Computed values

With HSE, we obtain for Cu$_2$SnTe$_3$ in No. 44 (+1.6% (001) biaxial strain, out-of-plane dimension fixed) an energy relative to the unstrained structure of 4.707 meV atom⁻¹ and a mean in-plane stress (negative in compression) of 1.565 GPa. With HSE, we obtain for CaSn$_2$S$_3$ in No. 164 a lowest Γ-point phonon frequency excluding acoustic modes (imaginary reported as negative) of 14.25 cm⁻¹. With HSE12s, we obtain for B2 FeSi (biaxial ε$_∥$ = +1%, (110) plane) a cell volume per atom of 9.9 Å³ per atom. Calculations on Cs$_2$BaSn$_2$Te$_4$ in No. 12 with GGA-PBEsol yield a m$_h$* (harmonic average over directions) of 0.579 mₑ, a shear modulus (VRH average) of 9.53 GPa, a Young's modulus (Voigt–Reuss–Hill average) of 24.23 GPa, a ν$_H$ of 0.271 and a polycrystalline P-wave velocity of 2.410 km s⁻¹. With GGA-PBEsol, we obtain for V$_2$CSb in No. 194 a density of states within about 0.2 eV of the Fermi energy of 1.015 states/eV per atom, a shear modulus (VRH average) of 58.25 GPa, a Young's modulus (Voigt–Reuss–Hill average) of 156.3 GPa, an elastic constant C$_{11}$ of 251.3 GPa, an elastic constant C$_{12}$ of 135.2 GPa and an elastic constant C$_{13}$ of 112.5 GPa. Calculations on orthorhombic tridymite (SiO2) in C2221 (+0.8% uniaxial strain along [100]) with GGA-PBEsol yield a lowest Γ-point phonon frequency excluding acoustic modes (imaginary reported as negative) of 39.55 cm⁻¹. Calculations on Ag2Zn2AlGaSe6 in P1 with HSE yield a ΔH$_f$ of -0.72 eV/atom. Calculations on wurtzite MgSe in P63mc with r²SCAN yield an a of 4.222 Å, a cell length c of 6.813 Å, a crystallographic density D$_x$ of 3.260 g/cm^3, an average nearest-neighbor distance of 2.574 Å and an average bond length from Mg to its 4 closest atoms of 2.576 Å. As measured, it has a = 4.145, c = 6.723 Å (hexagonal). As measured, MgSe (cubic) has a density of 4.2 g/cm³. Calculations on ZrSn$_2$S$_2$Se$_4$ in No. 156 with rVV10 yield an elastic constant C$_{33}$ of 36.55 GPa, an elastic constant C$_{44}$ of 9.59 GPa and a ν$_H$ of 0.268. With r²SCAN, we obtain for ScLu$_2$AlO$_6$ in No. 12 a cell volume per atom of 11.1 Å³ per atom. With r²SCAN, we obtain for ferroelectric LiNbO$_3$ in No. 161 (+2% (0001) biaxial strain, out-of-plane dimension fixed) an average nearest-neighbor distance of 1.931 Å, a minimum distance from Li to its nearest neighbors of 2.129 Å and a longest Li–neighbour distance in the first coordination sphere of 2.257 Å. With DD-r²SCANH, we obtain for H5NBr2 in Imm2 a calculated band gap of 7.50 eV.